Simulation summary

- LaZr7Si8 [#8]: PET-OMAD-S (machine-learned potential) frequency of the lowest Γ-point optical mode (negative values denote imaginary frequencies) 123.9 cm-1
- In3BAs2Sb2 [#25]: PBEsol frequency of the lowest Γ-point optical mode (negative values denote imaginary frequencies) 26.48 cm-1
- Zr2NbMn2 [#71]: PBEsol frequency of the lowest Γ-point optical mode (negative values denote imaginary frequencies) 131.7 cm-1
- Ti3TaCo4Ge4 [#25]: MACE-MPA-0 (machine-learned potential) frequency of the lowest Γ-point optical mode (negative values denote imaginary frequencies) 46.96 cm-1
- FePt2Ni8 [#12]: EAM (force field) frequency of the lowest Γ-point optical mode (negative values denote imaginary frequencies) 89.87 cm-1
- V2Al5Fe [#115]: MACE-MPA-0 (machine-learned potential) (remark: not the ground state) frequency of the lowest Γ-point optical mode (negative values denote imaginary frequencies) 80.50 cm-1
- Hf2CTe [#194]: PBEsol frequency of the lowest Γ-point optical mode (negative values denote imaginary frequencies) 67.86 cm-1
- ordered MnSi0.5Ge0.5 [#4]: PET-OMat-S (machine-learned potential) frequency of the lowest Γ-point optical mode (negative values denote imaginary frequencies) 136.9 cm-1